- Sn₃Ag₁₂Sb (Pmm2), -0.8% uniaxial strain along [001]: DFT (r2SCAN) mean density of states in a window of roughly ±0.4 eV centred on EF 0.248 states/eV per atom, energy difference ΔE with respect to the unstrained lattice 0.276 meV/atom, σ (uniaxial, tension positive) -0.544 GPa
- Mo₂WTaS₈ (P3m1): rev-vdW-DF2 (remark: doubtful) mean density of states in a window of roughly ±0.4 eV centred on EF 0.175 states/eV per atom
- In₃B₅N₈ (C2): BLYP effective mass of electrons 0.41 mₑ
- Cu₃InO₂ (Pmma), at 4 GPa: DFT (r2SCAN) lattice parameter a 7.406 Å, b 5.647 Å, cell length c 4.114 Å, D_calc 6.514 g/cm3, average nearest-neighbor distance ⟨dNN⟩ 1.923 Å, shortest bond length from In to its first coordination sphere 2.333 Å
- AlNi₂Nb₈Si (P422): DFT-PBEsol formation enthalpy -0.28 eV per atom
- LiNa₂SbO₄ (P6̄m2), -1% biaxial strain in the (0001) plane: DFT-PBEsol cell volume per atom 12.8 Å³/atom
- GaIn₃O₆ (R3): WC calculated band gap 1.00 eV
- Ag₃Ni (P4/mmm), -1.5% uniaxial strain along [110]: DFT (LDA) calculated band gap 0.00 eV
- alpha-quartz SiO2 (P3221), +2% biaxial strain in the (0001) plane: DFT-PBE energy difference ΔE with respect to the unstrained lattice 2.631 meV/atom, average in-plane stress (tensile positive) 1.566 GPa
- BaTiO3 (Amm2), +2% biaxial strain in the (100) plane: DFT-PBEsol maximum first-shell bond length around oxygen 1.969 Å, ε⊥ (normal to the (100) plane) -1.317 %
- BiSbSe₃ (Cm): PBEsol+D3(BJ) (remark: doubtful: the gap is so narrow that the bands may be crossed or inverted) calculated band gap 0.08 eV
- SnPbK₂I₆ (P4/mmm): DFT-PBE formation enthalpy -0.98 eV per atom